With r2SCAN+D4, we obtain for rhombohedral ordered Hf₀.₅Zr₀.₅ in #166 a shear modulus μ of 39 GPa and a modulus of elasticity of 103 GPa.
With r2SCAN, we obtain for AgBiP2Se6 in P312 a shear modulus μ of 6 GPa and a modulus of elasticity of 15 GPa.
With r2SCAN, we obtain for orthorhombic V₃B₄ in #71 a shear modulus μ of 249 GPa and a modulus of elasticity of 583 GPa.
Calculations on orthorhombic SnIr₂Sb in #26 with r2SCAN yield a shear modulus μ of 63 GPa and a modulus of elasticity of 166 GPa.
Calculations on trigonal CoFe₂ in #164 with r2SCAN yield a shear modulus μ of 104 GPa and a modulus of elasticity of 265 GPa.
With PBEsol, we obtain for rhombohedral Sc₄Ca₆Li₂O₁₁ in #166 a shear modulus μ of 44 GPa and a modulus of elasticity of 115 GPa.
With r2SCAN, we obtain for orthorhombic Mo₃LiN₄ in #57 a shear modulus μ of 201 GPa and a modulus of elasticity of 486 GPa.
Calculations on trigonal Sn₃TeS₅ in #157 with r2SCAN+rVV10 yield a shear modulus μ of 20 GPa and a modulus of elasticity of 49 GPa.
Calculations on monoclinic ordered SnTe₀.₅Se₀.₅ in #14 with r2SCAN+rVV10 yield a shear modulus μ of 16 GPa and a modulus of elasticity of 41 GPa.
With r2SCAN, we obtain for trigonal RhNi₂Mn₃ in #164 a shear modulus μ of 94 GPa and a modulus of elasticity of 239 GPa.
Calculations on orthorhombic lithium metaborate in #29 with r2SCAN yield a shear modulus μ of 122 GPa and a modulus of elasticity of 295 GPa.
Calculations on RbGaSi7Te12 in P1 with PBEsol yield a shear modulus μ of 3 GPa and a modulus of elasticity of 8 GPa.
Calculations on tetragonal Re₄CaB₄ in #86 with PBEsol yield a shear modulus μ of 128 GPa and a modulus of elasticity of 329 GPa.
With r2SCAN, we obtain for SrZrN2 in R-3m a shear modulus μ of 117 GPa and a modulus of elasticity of 283 GPa.
With r2SCAN, we obtain for perovskite NiCaH₃ a shear modulus μ of 61 GPa and a modulus of elasticity of 151 GPa.
Calculations on RbCd7Tl3In3Sb13 in R3m with r2SCAN+rVV10 yield a shear modulus μ of 18 GPa and a modulus of elasticity of 46 GPa.
With r2SCAN+rVV10, we obtain for hexagonal GaCu in #187 a shear modulus μ of 46 GPa and a modulus of elasticity of 121 GPa.
Calculations on wurtzite-stannite AZTS with r2SCAN+rVV10 yield a shear modulus μ of 16 GPa and a modulus of elasticity of 46 GPa.
With r2SCAN, we obtain for monoclinic GaK₃Cs₄As₂ in #12 a shear modulus μ of 2 GPa and a modulus of elasticity of 5 GPa.
Calculations on trigonal nickel tantalate in #150 with r2SCAN+U yield a shear modulus μ of 109 GPa and a modulus of elasticity of 281 GPa.
Calculations on hexagonal Ti₂B₂C in #194 with PBEsol yield a shear modulus μ of 237 GPa and a modulus of elasticity of 546 GPa.
With r2SCAN, we obtain for hexagonal MoW₂Ti₂ScC₆ in #194 a shear modulus μ of 208 GPa and a modulus of elasticity of 508 GPa.
Calculations on monoclinic WBaO₃F₂ in #14 with r2SCAN yield a shear modulus μ of 25 GPa and a modulus of elasticity of 63 GPa.
With r2SCAN, we obtain for cubic Ru₂NbTi in #225 a shear modulus μ of 81 GPa and a modulus of elasticity of 219 GPa.